Simulation summary

According to PBEsol ΔSCF on r2SCAN+rVV10 geometries, a surface O atom (bonded to H and Si, and to Mg of the adsorbate; 0.2 Å below the adsorbate-free surface's top heavy atom) beside the adsorbed product of the step O-H* + O-Mg(C5H5)* → (O)2Mg* + CpH (earlier: MgCp2 binds at O-H and loses Cp as CpH) on amorphous SiO2 surface at a coverage of 4.1 OH per nm² (coverage 0.69 per nm²) (remark: its lab check passed, but had no case like this; one small patch, and a learned potential made the glass; the surface is metastable, as it has a lower form; the product may have lower forms) has a core-level O 1s binding energy (from the vacuum level of the adsorbate-free surface, calibrated to one measured line) of 539.81 eV and a core-level O 1s binding-energy shift (relative to the substrate's own line) of 1.65 eV.